Simulation summary

amorphous InGaZnO4 (cooled at 3 K/ps), Ga atom (neighbours O at 1.82, 1.84 and 1.96 Å; H at 1.72 and 1.76 Å; nearest metal Zn at 2.89 Å; 1.66 Å from the defect) at an O vacancy holding two H (charge 0; as two H on metals; the missing O was bonded to 2 In, 1 Ga and 1 Zn; nearest metals Ga at 1.7 Å, Zn at 2.0 Å, In at 2.2 Å, In at 2.6 Å and Zn at 3.3 Å)
functional: r2SCAN meta-GGA
remark: such values missed their lab check; a learned potential made the glass
⁷¹Ga quadrupole coupling constant (C_Q): -12.2 MHz
asymmetry parameter of the nuclear quadrupole interaction: 0.84

amorphous Ga2O3, Ga atom (bonded to 4 O; 3.69 Å from the defect) at an O vacancy (charge +2; the missing O was bonded to 3 Ga; nearest metals Ga at 2.1 Å, Ga at 2.4 Å, Ga at 3.0 Å, Ga at 3.2 Å and Ga at 3.5 Å)
functional: r2SCAN meta-GGA
remark: such values missed their lab check; a learned potential made the glass; the structure isn't a minimum in HSE06; includes a lasting rearrangement of the glass; the sign means little, as η is near 1
⁷¹Ga quadrupole coupling constant (C_Q): -15.5 MHz
asymmetry parameter of the nuclear quadrupole interaction: 0.94